Simulation summary

At the r²SCAN level, Sc<sub>2</sub>Ni<sub>6</sub>Si (P-3m1) shows an ε′(633 nm) of -6.2 and an imaginary relative permittivity (2nk) at 633 nm of 24.

According to r²SCAN, Ca8Pt2Sb (C2/m) has an ε′(633 nm) of -4.8 and an imaginary relative permittivity (2nk) at 633 nm of 10.

According to r²SCAN, Hf<sub>2</sub>MnPt (P4/mmm) has an ε′(633 nm) of 11 and an imaginary relative permittivity (2nk) at 633 nm of 23.

At the r²SCAN level, ScAuAl<sub>4</sub>Ge<sub>2</sub> (R-3m) shows an ε′(633 nm) of 13 and an imaginary relative permittivity (2nk) at 633 nm of 22.

At the r²SCAN level, In<sub>3</sub>S<sub>4</sub> (Fd-3m) shows an ε′(633 nm) of 3.7 and an imaginary relative permittivity (2nk) at 633 nm of 0.22.

At the r²SCAN level, La<sub>2</sub>Mg<sub>4</sub>RuCu (Amm2) shows an ε′(633 nm) of -5.0 and an imaginary relative permittivity (2nk) at 633 nm of 19.

According to r²SCAN, Ti2AlSi2 (P4/mbm) has an ε′(633 nm) of 13 and an imaginary relative permittivity (2nk) at 633 nm of 25.

At the r²SCAN level, Ba<sub>2</sub>Au<sub>2</sub>SnP (P-6m2) shows an ε′(633 nm) of 1.1 and an imaginary relative permittivity (2nk) at 633 nm of 11.

According to r²SCAN, MgCuAl3 (Pnma) has an ε′(633 nm) of -16 and an imaginary relative permittivity (2nk) at 633 nm of 42.

At the r²SCAN level, BiInNbO<sub>6</sub> (P4<sub>2</sub>nm) shows an ε′(633 nm) of 6.4 and an imaginary relative permittivity (2nk) at 633 nm of 2.7.

According to r²SCAN, Zr<sub>5</sub>Bi (P-62m) has an ε′(633 nm) of -2.2 and an imaginary relative permittivity (2nk) at 633 nm of 30.

At the r²SCAN level, RhPd3Sn2 (Pmc21) shows an ε′(633 nm) of -5.8 and an imaginary relative permittivity (2nk) at 633 nm of 19.

At the r²SCAN level, Ta6ReTc (I4/mmm) shows an ε′(633 nm) of -2.1 and an imaginary relative permittivity (2nk) at 633 nm of 22.

According to r²SCAN, RuCuZn<sub>6</sub> (Cmmm) has an ε′(633 nm) of 0.98 and an imaginary relative permittivity (2nk) at 633 nm of 17.

At the r2SCAN+rVV10 level, Ba2NiBi5 (I4mm) shows an ε′(633 nm) of -8.6 and an imaginary relative permittivity (2nk) at 633 nm of 15.

According to r²SCAN, BiInO<sub>4</sub> (Cmmm) has an ε′(633 nm) of 5.7 and an imaginary relative permittivity (2nk) at 633 nm of 2.2.

According to r²SCAN, Y<sub>2</sub>Zn<sub>5</sub>Ga<sub>3</sub> (P-4m2) has an ε′(633 nm) of -2.1 and an imaginary relative permittivity (2nk) at 633 nm of 22.

At the r²SCAN level, Ti<sub>3</sub>InC<sub>2</sub> MAX phase shows an ε′(633 nm) of 8.1 and an imaginary relative permittivity (2nk) at 633 nm of 22.

According to r²SCAN, La2CoAuN (P4/mmm) has an ε′(633 nm) of -2.4 and an imaginary relative permittivity (2nk) at 633 nm of 16.

At the r²SCAN level, NbW<sub>6</sub>Mo (Cmmm) shows an ε′(633 nm) of -0.75 and an imaginary relative permittivity (2nk) at 633 nm of 27.

At the r²SCAN level, Y<sub>3</sub>MgN (Cmmm) shows an ε′(633 nm) of 5.2 and an imaginary relative permittivity (2nk) at 633 nm of 16.

According to r²SCAN, Pd3AuB (Pm-3m) has an ε′(633 nm) of -8.5 and an imaginary relative permittivity (2nk) at 633 nm of 28.

At the r²SCAN level, TaNbC<sub>2</sub> (R3m) shows an ε′(633 nm) of 9.6 and an imaginary relative permittivity (2nk) at 633 nm of 33.

At the r²SCAN level, Ti2Mo3Si4 (P21/c) shows an ε′(633 nm) of -0.15 and an imaginary relative permittivity (2nk) at 633 nm of 16.

At the r²SCAN level, YCo2Ga2B (P4/mmm) shows an ε′(633 nm) of 3.6 and an imaginary relative permittivity (2nk) at 633 nm of 12.

According to r2SCAN+rVV10, HgSn<sub>3</sub>SbP (P2<sub>1</sub>/m) has an ε′(633 nm) of -6.9 and an imaginary relative permittivity (2nk) at 633 nm of 35.

At the r2SCAN+rVV10 level, WO2I2 (P4/mmm) shows an ε′(633 nm) of -4.7 and an imaginary relative permittivity (2nk) at 633 nm of 23.

According to r²SCAN, Rh7Ir2 (P-31m) has an ε′(633 nm) of -37 and an imaginary relative permittivity (2nk) at 633 nm of 37.

According to r²SCAN, Sr<sub>4</sub>Pd<sub>3</sub>In (Pmm2) has an ε′(633 nm) of -3.7 and an imaginary relative permittivity (2nk) at 633 nm of 13.

According to r²SCAN, ScZr3Al2 (Pnma) has an ε′(633 nm) of -1.7 and an imaginary relative permittivity (2nk) at 633 nm of 23.

At the r²SCAN level, SrAu<sub>3</sub>Ga<sub>3</sub> (Pmmn) shows an ε′(633 nm) of -12 and an imaginary relative permittivity (2nk) at 633 nm of 15.

At the r²SCAN level, BaMg<sub>2</sub>Zn<sub>2</sub>Sn<sub>2</sub> (R-3m) shows an ε′(633 nm) of 9.1 and an imaginary relative permittivity (2nk) at 633 nm of 27.